DFT results

Compound & Symmetry & System & Method & Result \\
\hline
BaMnSnSb & Cmcm, orthorhombic & - & r²SCAN & N(E) within ~0.2 eV of E$_F$ 0.476 states/eV per atom; degree of spin polarisation around E$_F$ -21.39 %; highest spin moment of any atom 4.216 μB \\
VP & P-6m2 & - & r2SCAN+rVV10 & (ρλ)_c 23.71 10⁻¹⁶ Ω m² \\
Pd$_2$In$_3$ & P-3m1, trigonal & under uniaxial strain of +2% in the [11-20] direction & r²SCAN & density 9.202 g cm⁻³; mean NN distance 2.745 Å; shortest center-to-vertex distance in the In coordination polyhedron 2.745 Å; longest In–X distance (X = first-shell neighbor) 3.317 Å; average strain perpendicular to the loading direction -0.633 % \\
ScAuAg & I4mm, tetragonal & uniaxial strain ∥ [110]: +2%, transverse dimensions constant & HSE12s & N(E) within ~0.2 eV of E$_F$ 0.299 states/eV per atom; mean Fermi velocity ⟨v$_F$⟩ 6.598 10⁵ m/s; E(ε) − E(0) 4.821 meV atom⁻¹; uniaxial stress (tension positive) 3.989 GPa \\
RbAsCl3F & P1 & -4.5% biaxial strain in the (001) plane, other dimensions held & r2SCAN0 & calculated E$_g$^dir 5.671 eV \\
Ga2AlN3 & I-4m2 & +1.6% uniaxial strain along [110] & PET-OMAD-S (machine-learned potential) & E(ε) − E(0) 1.570 meV atom⁻¹; uniaxial stress (tension positive) 2.852 GPa \\
LiZnPO4 & I-4 & - & r²SCAN & cell parameter a 4.716 Å; unit-cell edge length c 7.408 Å; density 3.372 g cm⁻³; mean NN distance 1.664 Å \\
Sc$_2$PSe & P4/mmm, tetragonal & - & mBEEF & calculated band-gap energy 0.0 eV \\